Calculated properties

When a layer of adsorbed COD on the Ir(100) slab (1.19 nm² cell, cod: 1,5-cyclooctadiene) is calculated with rev-vdW-DF2 (remark: not checked against measurements; lies above a mixture of thinner and denser layers in rev-vdW-DF2), the average binding energy per adsorbate at 2.5 per nm², with negative meaning bound is -2.16 eV. When a N(CH₃)₃ overlayer on the Al/Cu-terminated θ-CuAl₂(101) surface (1.41 nm² surface supercell) is calculated with r2SCAN+rVV10//rev-vdW-DF2 (remark: not checked against measurements), the average binding energy per adsorbate at 0.7 per nm², with negative meaning bound is -1.25 eV, the average binding energy per adsorbate at 1.4 per nm², with negative meaning bound is -1.13 eV, the average binding energy per adsorbate at 2.1 per nm², with negative meaning bound is -0.97 eV and the average binding energy per adsorbate at 2.8 per nm², with negative meaning bound is -0.89 eV. When MoO₃ on Mo(111) (1.2 nm² surface supercell) is calculated with rev-vdW-DF2 (remark: not checked against measurements; at best metastable in rev-vdW-DF2), the average binding energy per adsorbate at 5.0 per nm², with negative meaning bound is -6.11 eV.